Calculated properties

intermetallic Pr2PtZn [P21/m, #11]
functional: r2SCAN meta-GGA
cell volume per atom: 25.4 Å³ per atom

perovskite CaNbO3
functional: RPBE
remark: −1.34 eV and −1.56 eV on other faces
ΔE_CO* (RPBE): -1.177 eV